crystal; space group; case; theory; result
A-type Lu₂O₃(101̄1); P3̄m1; 8.1 Å film; DFT (PBEsol); "average nearest-neighbor distance ⟨d_NN⟩ 2.188 Å; extent of the slab's atomic coordinates along the surface normal 7.175 Å; smallest interatomic separation 2.128 Å"
InBi₂SbS₂Te₄; Pm; nanosheet, 2 layers; PBE+D3(BJ); "average nearest-neighbor distance ⟨d_NN⟩ 2.878 Å; geometric thickness (center to center of the outermost atoms) 16.57 Å; mean interlayer distance 9.704 Å"
WHfC(112̄0); P3m1; 6.2 Å film; DFT (PBEsol); "average nearest-neighbor distance ⟨d_NN⟩ 2.089 Å; extent of the slab's atomic coordinates along the surface normal 4.722 Å; smallest interatomic separation 1.986 Å"
NbSiAs(100); P4/nmm; 7.0 Å film; DFT (PBEsol); "average nearest-neighbor distance ⟨d_NN⟩ 2.558 Å; extent of the slab's atomic coordinates along the surface normal 5.209 Å; smallest interatomic separation 2.436 Å"